Simulation summary

compound	space group	case	method	remark	result
Ag3VSe4	P-43m	-	DFT-LDA	-	theoretical widest gap near the Fermi level 0.488 eV; theoretical gap between filled and empty levels 0.488 eV
Sb4SeTe5	R3m	Sn atom occupying a Sb lattice site (Sn_Sb) (site 2 of 4), 1 in every 16 substituted	r²SCAN+D3(BJ)	-	lattice constant a 4.223 Å; lattice constant c 60.98 Å; mean distance from the doped site to its 6 nearest neighbours 3.031 Å; change in volume per atom -0.921 %
Cs2NaErF6	I4/mmm	-	GGA-PBEsol	not the ground state; doubtful: a reported test of magnetic order or of stability may not show what is said of it	theoretical widest gap near the Fermi level 0.540 eV; theoretical gap between filled and empty levels 0.000 eV
In2GaAlTe4	C2	(100) surface, 17.6 Å film	vdW-DF2	-	ionization energy 5.31 eV
Y5AgZn2	Fmmm	neutral antisite Zn on the Ag sublattice (Zn_Ag), 32-atom simulation cell	r²SCAN	-	density of states within about 0.4 eV of the Fermi level 1.030 states/eV per atom
Al5As2Sb3	Cm	Si substituting for As (site 1 of 2), 1 in 6	r²SCAN	-	lattice constant a 14.03 Å; lattice constant b 4.207 Å; lattice constant c 10.36 Å; mean distance from the doped site to its 4 nearest neighbours 2.452 Å; change in volume per atom 0.041 %
Sr2YScAg2S2Se4	C2/m	-	r²SCAN	-	transverse speed of sound in a polycrystal 2.365 km/s; elastic Debye temperature 272.2 K
β-Y2Si2O7	C2/m	B atom occupying a Si lattice site (B_Si), 1 in every 6 substituted	r²SCAN	-	net spin moment of the cell 1 μB; largest spin moment on one atom 0.556 μB